With DFT-r2SCAN, we obtain for a Zn atom (bonded to 5 O; 3.69 Å from the defect) at an O vacancy holding two H (charge +2; as one H on metal and a hydroxyl; the missing O was bonded to 4 In; nearest metals In at 2.1 Å, In at 2.3 Å, In at 2.3 Å, In at 2.6 Å and Ga at 3.5 Å) in amorphous indium gallium zinc oxide with an atomic ratio of In:Ga:Zn = 3:1:2 (remark: not checked against measurements; a learned potential made the glass; without the cell's charged background, about 0.2 eV higher per unit of positive charge; with the core hole its sign may differ) a Zn 1s BE shift (initial state only) vs. mean Zn BE of the defect-free film of -0.01 eV and a Zn 1s binding energy shift in the initial-state approximation, relative to the same atom without the defect of 0.14 eV. With ωB97M-V with measured sublimation enthalpies, we obtain for the reaction 5/2 Al(C2H5)3(g) + 1/2 [RuF5]2(g) → Ru(s) + 5/2 Al(C2H5)2F(g) + 5/2 C2H4(g) + 5/2 HF(g) (remark: this method missed its lab check) a ΔH_298K for the reaction of -6.36 eV. Calculations on the reaction Mg* + 2 HCl(g) + 2 N2H4(g) → Mg vacancy holding 2 H + MgCl2(N2H4)2(g) at a top Mg atom (originally bonded to 5 O) on bare (100) facet of MgO (1.41 nm² cell) with HSE06-D3(BJ)//r2SCAN+rVV10 (remark: not checked against measurements) yield a total reaction energy per atom removed of -1.38 eV. With r2SCAN-D4//ωB97X-D3(BJ), we obtain for the oxidative addition of Si2H6 to Rh(hfac)(CO)2 in the gas phase, giving Rh(SiH3)2(hfac)(CO)2 (hfac: hexafluoroacetylacetonate) (remark: the same calculation in ωB97M-V missed its lab check on activation energies) a 298 K activation enthalpy for the singlet channel measured from the separated-reactant asymptote of 61.5 kJ mol⁻¹. Calculations on the recoil ejection of MoF from the surface of monolayer of MoS2, then modified (S replaced by F: 8.6 per nm²) (kick along the outward normal to the group MoF as a whole with ligands that it shared with its neighbours, which has 3 Mo-S, 2 Mo-F and 2 F-Mo bonds to the surface and whose Mo lies 1.90 Å below the highest atom, 1.40 nm² cell at 0 K, one trajectory after a recoil of 10.65 eV, the departing fragment being the kicked atoms with any ligands that hung on them, less any that have broken away) with r2SCAN molecular dynamics yield a Δz(t = 14.28 fs) of the outgoing fragment of 0.57 angstrom, a Δz(t = 31.21 fs) of the outgoing fragment of 1.08 angstrom, a Δz(t = 50.66 fs) of the outgoing fragment of 1.58 angstrom, a Δz(t = 69.76 fs) of the outgoing fragment of 2.05 angstrom, a Δz(t = 89.37 fs) of the outgoing fragment of 2.52 angstrom and a Δz(t = 112.15 fs) of the outgoing fragment of 3.00 angstrom. With DFT-HSE06, we obtain for the vacancy–tin complex (V_Si–Sn_Ge) in zinc-blende Si0.5Ge0.5 (an ordered alloy, charge 0, spin 1, about C3v symmetry, nucleus: Ge with 4 Si at 2.39 to 2.41 Å, 4.01 Å from the atom with the most spin, mean of 6 alike) (remark: the ground state is unsure; probably depends on the cell's size) a site spin magnetisation (Voronoi-cell integration) of 0.029 electrons, a s-projected spin magnetization within the atom's PAW sphere of 0.002 electrons, a N_p↑ − N_p↓ in the atom's PAW sphere of 0.017 electrons and an integrated d spin density inside the atomic PAW sphere of 0.001 electrons. With HSE06-D3(BJ)//r2SCAN+rVV10, we obtain for the reaction (O)2Al(OiPr)* + H2O → (O)2Al(OH)* + iPrOH (co-reactant's ligand exchange; following O-H* + AlMe2(OiPr) → O-AlMe(OiPr)* + CH4 and then O-H* + O-AlMe(OiPr)* → (O)2Al(OiPr)* + CH4; the grafted Al is bonded to two O and one OH of the surface) on α-Al2O3(0001), hydroxylated, 15.3 bridging OH groups/nm² (1.37 nm² cell) (remark: r2SCAN+rVV10 missed its lab check on barriers) an E_a (relative to the adsorbed state) of 0.87 eV, a ΔE_TS with reactants at infinite separation as reference of 0.14 eV, an E_b,rev referenced to the adsorbed products of 0.08 eV and an overall barrier height, largest energy difference between any state and a later, higher one, counting desorption of 0.93 eV. With rev-vdW-DF2, we obtain for CHC adlayer on the Al-terminated Ni2Al3 (10-11) facet (1.21 nm² cell) a work function at a coverage of 0.8 per nm² of 3.92 eV, a layer-averaged Bader charge of the adsorbates at a surface density of 0.8 nm⁻² of -2.50 e, a work function at a coverage of 1.7 per nm² of 3.96 eV, a layer-averaged Bader charge of the adsorbates at a surface density of 1.7 nm⁻² of -2.46 e, a work function at a coverage of 3.3 per nm² of 4.12 eV and a layer-averaged Bader charge of the adsorbates at a surface density of 3.3 nm⁻² of -2.43 e.